Calculated properties

Formula, Symmetry, Case, Theory, Remark, Result
LuCuZn2O4, "R-3m, No. 166", -, DFT-r2SCAN, -, bulk modulus 140 GPa
Lu2Sc4ReN8, "C2/m, No. 12", (001) facet, DFT-r2SCAN, -, surface energy 1.13 J m⁻²
InGa6TcSi8O28, "P1, No. 1", -, DFT-r2SCAN, -, magnetization M 0.09 μ_B/atom
NaAlSnP2, "R3m, No. 160", -, r²SCAN+rVV10, -, bulk modulus 46 GPa
FeO(OH) (iron(III) oxyhydroxide), "P-1, No. 2", element: O, r²SCAN+U, -, surface oxygen vacancy formation energy 3.87 eV
Ti2MoCo6Ni3, "R3m, No. 160", -, DFT-r2SCAN, -, mean atomic volume 11.4 A^3/atom
Sr7MgBe13As14, "P3, No. 143", -, DFT-HSE06, -, computed E_gap with SO coupling 1.10 eV
MoGa6Al7Sb6As7Se, P1, -, r²SCAN+rVV10, the magnetic order is undecided, maximum on-site magnetic moment 2.42 Bohr magnetons; saturation magnetization 0.00 T; energy gain of the FM state over the most stable alternative spin configuration -3 meV per magnetic atom